optB88-vdW//rev-vdW-DF2 run on CH3CH2C* -> CH3CHC* + H* on PtSi(011) with Si termination, in the b < a < c setting (remark: not checked against measurements; the surface itself rearranges) finished: ΔE_rxn (species adsorbed separately) = -0.24 eV
TASK on r2SCAN geometries run on F-43m SiGe containing 3.7×10²⁰ cm⁻³ of N_Ge defects (1.56% of Ge sites), ordered alloy, neutral dopants in a periodic supercell, undoped r2SCAN lattice parameters, 3m site symmetry, without SOC (remark: not checked against measurements) finished: calculated average position of the spin-minority impurity-derived gap band with respect to the valence band top = 0.98 eV, calculated E_bottom(in-gap impurity band, minority spin) − E_VBM = 0.62 eV, calculated in-gap impurity band (IB) upper edge for minority spin (VBM = 0) = 1.11 eV, occupied fraction of the minority-spin impurity band in the gap = 0.0 %, N character of the minority-spin in-gap impurity band = 9 %, total projected weight on N's neighbors of the in-gap impurity states in the minority spin channel = 30 %
a collision-limit estimate on ωB97M(2)//PBE0-D3(BJ) run on gas-phase reaction Te(OMe)2 → Te(OMe) + OMe (remark: not checked against measurements) finished: log10(k∞,max/s⁻¹) at 200 °C = -7.7, log10(k∞,max/s⁻¹) at 300 °C = -3.1, log10(k∞,max/s⁻¹) at 400 °C = 0.1
optB88-vdW//rev-vdW-DF2 run on the reaction CH3* → CH2* + H* on Al-terminated RuAl(100) precovered with 5.6 CH3 per nm², 1.07 nm² cell (remark: the same calculation in rev-vdW-DF2 missed its lab check on clean surfaces' barriers) finished: reverse activation barrier from the separately adsorbed products = 1.04 eV, change in transition-state energy from the clean surface, with both energies relative to the gas = 0.12 eV
HSE06 run on 4H-SiC, hydrogen–vacancy complex (H_{i}–V_{C}), lowest-energy configuration for each charge state (remark: not checked against measurements) finished: defect relaxation volume for q = 0 = 1.4 Å³, slope of the defect formation energy versus biaxial strain in the (001) plane (tensile positive) for charge state 0 = 69 meV/%, dE_f/dε for uniaxial stress ∥ [100] (ε > 0 in tension, q = 0, min. over orientations) = -36 meV/%, strain derivative of the defect formation energy for uniaxial stress along [100] (tensile strain positive), charge state 0, maximum over defect orientations = 154 meV/%
LAK on r2SCAN geometries run on amorphous In-Ga-Zn-O (In:Ga:Zn = 1:3:2), O atom (bonded to 2 Ga and 1 Zn; 3.15 Å from the defect) at an O vacancy holding one H (charge +1; as H on metal; the missing O was bonded to 1 In, 1 Ga and 1 Zn; nearest metals Zn at 1.8 Å, In at 2.2 Å, Ga at 2.7 Å, Zn at 3.3 Å and Zn at 3.7 Å) (remark: such values missed their lab check; a learned potential made the glass) finished: C_Q(¹⁷O) = 5.11 MHz
HSE06 run on Sr-doped ferroelectric HfO2 (Pca21, 6.25% cation substitution, 3.12% of O sites vacant for charge compensation) with dopants filling adjacent (001) cation planes one after another, fully relaxed Hf30Sr2O62 supercell, single-domain, x_1 along the long axis and x_3 along P, with P referenced to fluorite (remark: not checked against measurements) finished: piezoelectric tensor component d33 = -0.8 pm/V, piezoelectric tensor component d31 = -2.1 pm/V, piezoelectric tensor component d32 = -4.0 pm/V, piezoelectric tensor component d15 = -3.5 pm/V, piezoelectric tensor component d24 = 5.3 pm/V, film piezoelectric modulus d33,f under substrate clamping, along c = -2.63 pm/V
DLPNO-CCSD(T)/CBS//B3LYP-D4 plus ωB97M-V/SMD solvation run on aqueous reaction H3PO4 + [Si(OH)3(OB(OH)3)]⁻ → Si(OH)3(OP(O)(OH)2) + [B(OH)4]⁻, un-ionized molecules at 1 M in pure water, without explicit solvation (remark: checked against only a few measurements) finished: Gibbs free energy of reaction at 25 °C = 16.8 kJ/mol
r²SCAN run on one added water molecule (whole or as two hydroxyls) in amorphous In-Ga-Zn oxide (In:Ga:Zn = 1:4:1), at a site beside a void where it rests at charge 0 as two hydroxyls, with O bonded to In at 2.10 Å, In at 2.20 Å, and O bonded to Zn at 1.97 Å, In at 2.16 Å, Fermi level at the conduction band minimum, against water vapour (remark: a learned potential made the glass; not checked against measurements, and a related check on crystals missed; without dispersion; one site in one model) finished: formation energy in charge state 0 = -1.18 eV
PBEsol run on interstitial-site H at the 70° asymmetric boundary joining (10 -6 -4 1) and (8 -6 -2 -9) grain surfaces in Ru (hcp), 112 sites prescreened with a machine-learned potential, this one at rank 80 from the most stable, 0.99 solute atoms per square nanometre (remark: not checked against measurements) finished: impurity segregation energy from the most stable site in the ruthenium bulk (negative if the impurity is bound) = 0.41 eV
r2SCAN+rVV10 run on a free-standing (101) film of 7 cation layers cut from polar orthorhombic (Pca21) Hf0.5Zr0.5O2, polar axis c, Hf and Zr in alternate planes, bare (remark: not checked against measurements) finished: polar displacement ratio u_mid/u_bulk (mid-film component along u_bulk) = 57 %, magnitude of the cation off-centring relative to the anions, parallel to the surface, at the centre of the film = 0.167 Å, u_cation − u_anion at the slab center, projected on the normal pointing to the positive face = 0.064 Å
dielectric-dependent range-separated hybrid r2SCAN run on an adatom of O on free-standing monolayer InSe (remark: the defect holds the carrier little better than the perfect sheet does; the same atoms are lower as another defect; such values missed their lab check) finished: trap level E_t − E_v (2+/+) = -0.20 eV, trap depth E_c − E_t (2+/+) = 3.38 eV, CTL (+2/+1) w.r.t. vacuum = -7.15 eV, trap level E_t − E_v (+/0) = 0.20 eV, trap depth E_c − E_t (+/0) = 2.98 eV, CTL (+1/0) w.r.t. vacuum = -6.75 eV